- BiF3OPb (#129): r2SCAN ΔHf -2.23 eV atom⁻¹
- TiIr2O6 (P21/c): r2SCAN mean atomic volume 10.5 Å3/atom
- Ba2Fe3O6(O2) (C2): r2SCAN+U crystal density 3.90 g/cm^3, decomposition energy (negative if stable) 56 meV per atom
- BrClGd (#186): r2SCAN+rVV10 magnetic moment 0.00 Bohr magnetons per atom
- CsCl-type AlPd: r2SCAN ΔHf -0.89 eV atom⁻¹ [lab value: AlPd (phase not stated): formation enthalpy -39 kcal/mol, or -0.846 eV/atom (298 K)]
- Cu4MnSn(211) surface (#216): r2SCAN surface formation energy 1.45 J/m^2
- FeLiS3Ta (#156): r2SCAN+rVV10 calculated energy gap 0.23 eV
- Al2Cu2MnNi (#123): r2SCAN magnetic moment 0.00 Bohr magnetons per atom